## LaFeAl4Ge2 (space group R-3m, No. 166)
PBEsol results
remark: without LO-TO splitting
highest zone-center phonon: 333 cm-1

## In2Ga3As2Sb3 (space group R3m, No. 160)
PBEsol results
remark: without LO-TO splitting
highest zone-center phonon: 245 cm-1

## La2AlSn (space group Amm2, No. 38)
PBEsol results
remark: without LO-TO splitting
highest zone-center phonon: 257 cm-1

## LiFeSn2O6 (space group R3, No. 146)
Hartree-Fock results
remark: not the ground state; without LO-TO splitting
highest zone-center phonon: 768 cm-1

## LaInO3 (lanthanum indate) (space group P6_3/mmc, No. 194)
PBEsol results
remark: without LO-TO splitting
highest zone-center phonon: 618 cm-1

## Ni6SnAs (space group P4/mmm, No. 123)
PET-OMat-S (machine-learned potential) results
remark: without LO-TO splitting
highest zone-center phonon: 268 cm-1

## In3GaAsSb3 (space group R3m, No. 160), with the lattice vectors of In3GaPSb3
PBEsol results
remark: without LO-TO splitting
highest zone-center phonon: 214 cm-1

## YSc2InN4 (space group P4/mmm, No. 123), (001)-plane biaxial strain: +2%, cell clamped out of plane
SOGGA results
remark: without LO-TO splitting
highest zone-center phonon: 516 cm-1

## GaAl3As3Sb (space group R3m, No. 160)
PBEsol results
remark: without LO-TO splitting
highest zone-center phonon: 368 cm-1

## BaSrBiTaO6 (space group Cm)
HSE06 results
remark: without LO-TO splitting
highest zone-center phonon: 781 cm-1

## InGa5Te3Se3 (space group Cm), +2% uniaxial strain along [010], other dimensions held
PET-OMAD-S+D3(BJ) (machine-learned potential) results
remark: without LO-TO splitting
highest zone-center phonon: 285 cm-1

## In2Al3P2As3 (space group R3m, No. 160)
GFN1-xTB (tight binding) results
remark: without LO-TO splitting
highest zone-center phonon: 424 cm-1

## Ag2GeS2Te (space group Cmc2_1, No. 36), +1.5% shear, axes [010] and [001]
r²SCAN results
remark: without LO-TO splitting
highest zone-center phonon: 393 cm-1

## CdSc2O4 (space group P-42m, No. 111)
HSE06 results
remark: without LO-TO splitting
highest zone-center phonon: 664 cm-1

## HgSc4As4Se (space group R3m)
PBEsol results
remark: without LO-TO splitting
highest zone-center phonon: 295 cm-1

## InAl4P4Sb (space group R3m, No. 160), uniaxially strained by +3% along [11-20]
r²SCAN results
remark: without LO-TO splitting
highest zone-center phonon: 462 cm-1

## Hg3As2I2 (space group C2/m)
rVV10 results
remark: without LO-TO splitting
highest zone-center phonon: 210 cm-1

## Ba4PoTe3 (space group Pm-3m), +0.8% biaxial strain in the (001) plane
PBEsol results
remark: without LO-TO splitting
highest zone-center phonon: 101 cm-1

## Hf4O (space group Pm-3m, No. 221)
LDA results
remark: without LO-TO splitting
highest zone-center phonon: 492 cm-1

## RbInSe (space group Cmcm, No. 63), +2% axial strain along [010] at fixed cross-section
PBEsol results
remark: without LO-TO splitting
highest zone-center phonon: 176 cm-1

## MnAg2AuS4 (space group I-42m), +0.5% biaxial strain in the (001) plane
HSE06 results
remark: without LO-TO splitting
highest zone-center phonon: 328 cm-1

## Pb3Sn2Se2Te3 (space group R3m, No. 160)
PBEsol results
remark: without LO-TO splitting
highest zone-center phonon: 140 cm-1

## Ag3VTe4 (space group P-43m, No. 215), (110)-plane biaxial strain: +2%
HSE06 results
remark: without LO-TO splitting
highest zone-center phonon: 272 cm-1

## Mg4CdZnSe6 (space group P2/m, No. 10)
r²SCAN results
remark: without LO-TO splitting
highest zone-center phonon: 322 cm-1